Simulation summary

| formula | space group | method | remark | result | measured |
|---|---|---|---|---|---|
| alpha-Na3SbS4 | - | r2SCAN+D4 | - | ω_max(Γ) with LO-TO splitting 404 cm⁻¹ | - |
| zincblende BP | - | r2SCAN+D4 | - | ω_max(Γ) with LO-TO splitting 832 cm⁻¹; ω_LO(Γ) 832 cm⁻¹ | zone-centre LO phonon = 25 THz |
| eskolaite (Cr2O3) | - | LDA | - | ω_max(Γ) with LO-TO splitting 691 cm⁻¹ | - |
| cadmoselite (CdSe) | - | RPBE | - | ω_max(Γ) with LO-TO splitting 183 cm⁻¹ | zone-centre LO phonon = 210 cm⁻¹ |
| rocksalt TiN | No. 225 | RPBE | the same as without the splitting, since it is a metal in RPBE | ω_max(Γ) with LO-TO splitting 488 cm⁻¹ | - |
| wolframite-type MgWO4 | No. 13 | B3LYP | - | ω_max(Γ) with LO-TO splitting 921 cm⁻¹ | - |
| Ag2WO4 (silver tungsten oxide) | No. 34 | r2SCAN+D3 | - | ω_max(Γ) with LO-TO splitting 897 cm⁻¹ | - |
| ε-FeSi | P213 | LAK | the same as without the splitting, since it is a metal in LAK | ω_max(Γ) with LO-TO splitting 437 cm⁻¹ | - |
| c-Si | - | BEEF-vdW | the same as without the splitting, since it has no polar mode | ω_max(Γ) with LO-TO splitting 510 cm⁻¹ | zone-centre LO phonon = 515 cm⁻¹ |
| cubic KTaO3 | - | r²SCAN | - | ω_max(Γ) with LO-TO splitting 798 cm⁻¹ | - |
| KV4O10 (potassium vanadium oxide) | No. 63 | r²SCAN | the same as without the splitting, since it is a metal in r²SCAN | ω_max(Γ) with LO-TO splitting 1080 cm⁻¹ | - |
| zinc-blende AlP | F-43m | HSEsol | - | ω_max(Γ) with LO-TO splitting 509 cm⁻¹; ω_LO(Γ) 509 cm⁻¹ | zone-centre LO phonon = 62 meV (300 K) |